DFT results

Compound	Space group	System	Theory	Remark	Dopant segregation energy at the site closest to the fault plane, taken from the side of the polar fault with the lower dopant energy, negative values meaning segregation is favored [eV]
cubic GaSb	F-43m	O_Sb at the (111) CTB, rotation-type twin, total supercell charge +1	HSE06 on r2SCAN geometries	not checked against measurements	-0.061